DFT results

compound; space group; system; method; remark; result
the product complex of the gas-phase ligand exchange Sb(N(CH3)2)3 + Zn(C2H5)2 → Sb(N(CH3)2)2(C2H5) + Zn(N(CH3)2)(C2H5); -; singlet; ωB97X-D3(BJ); -; "interatomic distance R(Sb-N) for the bond cleaved during the reaction 2.62 Å; MBO of the Sb–N bond that breaks in the reaction 0.23; interatomic distance R(Zn-C) for the bond cleaved during the reaction 3.37 Å; MBO of the Zn–C bond that breaks in the reaction 0.03; Sb–C separation for the bond created by the reaction 2.14 Å; Mayer bond order of the Sb–C bond formed in the reaction 1.03"
As vacancy–N complex in the interface region of Al2O3 on the As-terminated (001) surface of GaAs; -; 0.7 Å beneath the top (001) surface of GaAs, As-terminated, in contact with Al2O3, interface 1; HISS; "one site in one model; the same calculation in HSE06 missed its lab check"; Et − Ev (+1/0), GaAs 0.08 eV
AlMe2(OiPr) adsorbed on θ-TaN(0001), with a full layer of NH in the places of the next N; -; coverage 1.12 per nm², intact; vdW-DF2; "not checked against measurements; an idealized termination; counts from the monomer, though the vapour can be largely dimers"; E_slab+ads − E_slab − E_ads,free -0.67 eV
the product complex of the gas-phase protolysis TaH2(NH2)Cp2 + NH3 → TaH(NH2)2Cp2 + H2; -; singlet; ωB97X-D3(BJ); -; "internuclear distance R(H–H) of the bond created by the reaction 0.77 Å; bond order (Mayer) of the H-H bond created by the reaction 0.96"
cubic ordered Ga0.875Al0.125As; F-43m; magnesium atom occupying a gallium lattice site, ordered alloy, Wyckoff 24g, coordinated by 4 As at an average 2.46 Å, chemical potentials set to the elemental phases (all Δμ = 0); HSE06; not checked against measurements; "energy of defect formation with the Fermi level at the gap centre 0.13 eV; lowest-formation-energy charge state at midgap -1 e; ΔEf(q = -1) with the Fermi energy at the VBM 0.88 eV"
zinc blende GaN with Li on 2.08% of the cation sites and Hf on 4.17% of the cation sites; -; stress-free, one quasi-random Ga45Hf2LiN48 cell; r²SCAN+rVV10; not checked against measurements; relative energy with respect to the wurtzite phase 24.6 meV per formula unit
unpassivated (10-10) face of wurtzite ZnO; -; ordered monolayer of the thiol C12H10S (R-SH → RS* + H*, R = biphenyl-4-yl, H* on a surface anion), grafting density 2.98 molecules/nm², 1 per simulation cell; r²SCAN+rVV10 on rev-vdW-DF2 geometries; "this kind of calculation missed its lab check; such changes were mostly too negative"; ΔWF upon coating (vacuum-level offset, band bending not included) -0.63 eV
IrH(PF3)4 dissociation into IrH(PF3)3 and PF3 on the Si-terminated (011) surface of IrSi (lattice axes b < a < c); -; -; optB88-vdW//rev-vdW-DF2; the same calculation in rev-vdW-DF2 missed its lab check; "activation energy from the adsorbed reactant 0.36 eV; saddle-point energy with respect to the gaseous reactant -0.82 eV"
clean TiN(100); -; I atom (bonded to Ti of the surface) of reacted SiI4 (split into I3Si (on Ti) and I (on Ti)), adsorbed at an areal density of 0.86/nm²; r²SCAN on r²SCAN+rVV10 geometries; other products may be lower; "I Bader charge (ground state) -0.63 e; Q_Bader of I (final state, incl. core-hole charge) 0.01 e; gain in QTAIM electron population of the adsorbate due to the core hole (exaggerates the charge transfer) 0.48"
Al/Ru-terminated (110) face of RuAl with one indium atom substituted at a top-layer aluminum site; -; -; rev-vdW-DF2; this method missed its lab check on pure metals; "substitution energy of In for Al (In referenced to gas-phase InH3 minus 3/2 H2, Al to solid Al) -1.44 eV; energy of segregation from the corresponding site 4.2 Å deep to this site (negative if favorable) -1.39 eV"
aqueous Si-Ge scission with OH⁻ as the etching species (Si(OH)3-Ge(SiH3)3 cluster for SiGe); -; 3 added explicit waters, c(etchant) = 1 mol/L, along the associative path; ωB97M-V/C-PCM//B3LYP-D4; this method missed its lab check; "G(reactant complex) − G(separated reactants) at 25 °C -20.7 kJ mol⁻¹; activation free energy ΔG‡ from the isolated reactants to TS1 at 25 °C (H transfer with formation of the Si-O bond) 32.4 kJ mol⁻¹; ΔG for forming the first intermediate, an adduct, from the separate reactants at 25 °C -9.1 kJ mol⁻¹; relative Gibbs energy ΔG of INT2 (bond cleaved, incoming group bound to the central atom, 25 °C, separated reactants as zero) -79.1 kJ mol⁻¹; free energy of the third activated complex (H transfer) relative to the sum of the individual reactant free energies at 25 °C -45.5 kJ mol⁻¹; G(product complex) − G(separated reactants) at 25 °C -81.7 kJ mol⁻¹"
a-Ga-Zn-O (cation ratio Ga:Zn = 2:1); -; "O atom (neighbours Ga at 1.83 Å (which has 4 O), Ga at 1.84 Å (4 O), Zn at 1.94 Å (4 O); 2.24 Å from the defect) at an O vacancy holding one H (charge +1; as H on metal; the missing O was bonded to 2 Ga and 1 Zn; nearest metals Ga at 1.6 Å, Zn at 2.4 Å, Ga at 2.4 Å, Ga at 3.1 Å and Ga at 3.1 Å)"; r2SCAN; "not checked against measurements; a learned potential made the glass; without the cell's charged background, about 0.2 eV higher per unit of positive charge; with the core hole its sign may differ"; "O 1s XPS binding energy shift (initial-state approximation) referenced to the mean of all O sites in the defect-free film 0.31 eV; initial-state O 1s core-level binding energy shift relative to the same atom in the defect-free structure 0.46 eV"
clean Si(001) 2×1; -; "reaction SiH2Br2(g) → SiH2Br* + Br* (dissociative adsorption; the two halves go to the two atoms of one dimer) at whichever two nearby dimer atoms give the lowest path (bare Si and bare Si), surface supercell of 2.36 nm²"; transition-state theory on HSE06-D3(BJ)//r²SCAN+rVV10; r2SCAN+rVV10 missed its lab check on barriers; "log10 of the rate constant in s⁻¹ from the adsorbed state at 400 °C 11.1; log10 of the rate constant in s⁻¹ from the adsorbed state at 600 °C 11.3; log10 of the rate constant in s⁻¹ from the adsorbed state at 800 °C 11.4"
fluorine incorporated in place of oxygen in an amorphous Ga-Zn-O network (Ga-to-Zn ratio of 1 to 1); -; O site originally coordinated by Ga (1.79 Å) and two Zn (1.90 and 1.95 Å); HSE06 (relaxed in HSE06); "a learned potential made the glass; not checked against measurements; one site in one model"; Fermi level, counted upwards from the conduction band minimum, at which the ion takes two electrons and parts into a neutral O vacancy and a distant ion (charge +1) -0.18 eV
P21/c monoclinic phase of ZrO2 with Ga dopants at 6.25% of cation sites and charge-neutralizing O vacancies at 1.56% of sites; -; film constrained in plane to the (001) net of the polar phase, biaxially strained by 0%, own lowest-energy orientation, alloy modeled by one Zr30Ga2O63 SQS; LDA; not checked against measurements; ΔE relative to the polar Pca2_1 film -24.9 meV per formula unit
SiF3CH3 adsorbate on a Si/Ti-terminated (131) slab of C54-type TiSi2 (bulk axes a < b < c); -; -; r²SCAN+rVV10//rev-vdW-DF2; the same calculation in rev-vdW-DF2 missed its lab check; "chemisorption or physisorption energy (negative if bound) -0.90 eV; formation energy with CH4(g), SiH4(g), HF(g) and H2(g) as reference species -5.02 eV"
pristine p(2×2)-reconstructed Ge(100) with buckled dimers; -; "O atom (bonded to O, and to Ge of the surface; one of 2 alike) of intact adsorbed O3, adsorbed at an areal density of 0.78/nm²"; HSE06 ΔSCF on r²SCAN+rVV10 geometries; "at best metastable, as a reacted form is lower; less sure, as electrons probably drifted into a level that the hole pulls down"; O 1s core-level binding energy (CLBE, from the surface's pre-adsorption vacuum level, aligned to one measured peak) 536.07 eV
otherwise uncovered (11-20) surface of InN; -; "reaction H2(g) + CH3* → H* + CH4(g) (exchange with a surface group; the molecule's H atom bonds to the surface group's C atom, and the rest of the molecule stays on the surface) at a surface In atom, neighbouring N capped by H, 1.40 nm² simulation cell"; r²SCAN+rVV10; -; "d(H–C) at the TS (bond formed) 1.49 Å; TS bond length of the H–H bond that is cleaved 1.00 Å; TS bond length of the In–C bond that is cleaved 2.35 Å; lower bound on the TS imaginary frequency 1092 cm⁻¹"
(-111) surface of monoclinic HfO2, hydroxylated with 2.3 terminal and 2.3 bridging OH per nm²; -; reaction O-H* + GeF4 → O-GeF3* + HF (first ligand exchange), simulation cell of area 1.31 nm²; HSE06-D3(BJ)//r²SCAN+rVV10; not checked against measurements; "E_rxn (non-interacting reactants to non-interacting products) -1.85 eV; net energy change for adsorption plus surface reaction, starting from separated reactants and excluding product desorption -2.51 eV; volatile by-product desorption energy 0.67 eV"
F-precovered Rh(111) (9.9 F per nm²) with adsorbed CH3CH2OH; -; A = 1.01 nm²; optB88-vdW//rev-vdW-DF2; the same calculation in rev-vdW-DF2 missed its lab check on clean surfaces; "chemisorption or physisorption energy (negative if bound) -1.77 eV; adsorption energy penalty vs. the clean surface (positive = weaker binding) -0.96 eV"
CH3CH2I* → CH2CH2I* + H* on Ru(0001) precovered with 9.8 CO/nm²; -; A = 1.02 nm²; optB88-vdW//rev-vdW-DF2; "the same calculation in rev-vdW-DF2 missed its lab check on clean surfaces' barriers; an adsorbed state may be short-lived; only an estimate, as no saddle converged; further bonds break past the saddle"; activation energy of the reverse reaction from the separately adsorbed products 0.44 eV
the reaction Ir(cod)(Cp)* → Ir(cyclo[CCHCHCHCH])(cod)* + H* on Ir(211) precovered with 7.7 NH per nm²; -; 1.82 nm² cell, cod: 1,5-cyclooctadiene; rev-vdW-DF2; "this method missed its lab check on clean surfaces' barriers; any barrier to entering the layer is left out"; saddle-point energy with respect to the gaseous reactant -0.19 eV
amorphous InGaZnO_x (In/Ga/Zn molar ratio 5/1/3); -; nearest metal to an H on metal at interstitial H (charge -1); r2SCAN; "such values missed their lab check, which had only other elements; a learned potential made the glass; some sites include a lasting rearrangement of the glass; most sites probably have a lower form"; "average absolute ¹¹⁵In quadrupole coupling constant C_Q over 13 sites occupied by In 219 MHz; min. absolute ¹¹⁵In QCC (C_Q, 13 In sites) 114 MHz; maximum magnitude of the ¹¹⁵In quadrupolar coupling constant C_Q over 13 In sites 358 MHz; 1σ width of the distribution of indium-115 quadrupolar coupling (C_Q) magnitudes over 13 In sites 83 MHz; ¹¹⁵In NQCC magnitude abs(C_Q), averaged over the 3 sites where it is bonded to 4 O and 1 H 229 MHz; ¹¹⁵In NQCC magnitude abs(C_Q), averaged over the 8 sites where it is bonded to 5 O and 1 H 217 MHz"
α-cristobalite SiO2(101) with a single-silanol density of 4.9 nm⁻²; -; "band of the O-H stretch of OH bonded to Hf (the 3rd highest in wavenumber of 3 such; one mode per cell) at the reacting site before the step Hf-O-H* + TiCl4 → Hf-O-TiCl3* + HCl (earlier: HfCl4 binds at O-H and loses Cl as HCl, then H2O replaces the grafted group's Cl with OH, releasing HCl (three times)), simulation cell of 1.6 nm²"; PBEsol; such values missed their lab check in r2SCAN+rVV10; harmonic wavenumber 3709 cm⁻¹
Pd2Al3; P-3m1; interstitial O next to a vacancy of Al, vacancy on the 2d Al site; LAK + defect scattering theory; "not checked against measurements; only metastable, as the same atoms are lower as a pair"; average residual resistivity per at.% over crystal directions, dilute limit 27.9 μΩ cm per at.%
gas-phase dissociative electron attachment e⁻ + Y(OEt)3 → Y(OEt)2 + OEt⁻; -; -; r²SCAN-D4//ωB97X-D3(BJ); not checked against measurements; reaction threshold energy from thermochemistry at 0 K 2.95 eV
a Si dangling bond (backed by three Si) near the interface of HfO2 on Si(001); -; 0.7 Å into the Si from interface 2, the lower (001) face of Si against HfO2, total charge 0, reaction: Si-H + HCl → Si-Cl + H2; RPBE; "one path at one site in one model; not checked against measurements"; ΔE_rxn (separated reactants → separated products) -0.34 eV
amorphous Si3N4 with 4.3 NH2 and 4.3 NH per nm²; -; reaction NH2* + H2S → SH* + NH3 (surface group's replacement), simulation cell of area 1.16 nm²; transition-state theory on rev-vdW-DF2//r²SCAN+rVV10; "not checked against measurements; a higher saddle may lie on the way; its edge-sharing tetrahedra may be unusually reactive; one patch of a glass that a learned potential made"; "log_10 r for barrier crossing from the gas phase (r in s⁻¹ per unoccupied site, p = 1 Torr, T = 100 °C) -5.3; log_10 r for barrier crossing from the gas phase (r in s⁻¹ per unoccupied site, p = 1 Torr, T = 200 °C) -3.8; log_10 r for barrier crossing from the gas phase (r in s⁻¹ per unoccupied site, p = 1 Torr, T = 300 °C) -2.9; log_10 r for barrier crossing from the gas phase (r in s⁻¹ per unoccupied site, p = 1 Torr, T = 400 °C) -2.2; log10 of the rate constant (s⁻¹) for reaction from the adsorbed state at 100 °C -1.3; log10 of the rate constant (s⁻¹) for reaction from the adsorbed state at 200 °C 1.4"
amorphous In-Zn oxide (In:Zn = 1:1); -; "Zn atom (neighbours O at 1.92, 1.93, 1.99 and 2.10 Å; nearest metal Zn at 2.98 Å), defect-free, quenched sample 5"; r²SCAN ΔSCF; "not checked against measurements; a learned potential made the glass"; zinc 2p core-level binding energy minus its mean value in the film without defects -0.23 eV
amorphous InGaZnO_x (In/Ga/Zn molar ratio 3/1/1); -; In atom (bonded to 6 O at 2.05 to 2.36 Å), pristine structure from quench run 7; r2SCAN; "such values missed their lab check, which had only other elements; a learned potential made the glass"; "quadrupole coupling constant C_Q of ¹¹⁵In 286 MHz; asymmetry parameter of the nuclear quadrupole interaction 0.53"
monoclinic ZrO2; P21/c; rhodium atom occupying a zirconium lattice site, growth conditions chosen to minimise the dopant's formation energy, chemical potentials of -0.32 eV (Rh) and -8.68 eV (Zr) referenced to the elements; r²SCAN with HSE06 band edges; "an unsure finite-size correction; not checked against measurements"; "ΔEf(q = -4) with the Fermi energy at the VBM 16.98 eV; ΔEf(q = -5) with the Fermi energy at the VBM 21.86 eV"
wurtzite GaN; P63mc; defect pair of a missing gallium atom and an iron atom occupying a gallium lattice site, overall spin moment 5 μB when the defect charge is -1, 6 μB when it is -2; HISS + one-dimensional multiphonon theory with HSE06 coupling; "may be a broken-symmetry spin state; the spin is unsure; from an extrapolated curve; other routes probably dominate; such values missed their lab check badly, and real capture can be far faster"; direct multiphonon hole capture cross-section at 300 K, charge state -2 2.4e-22 cm²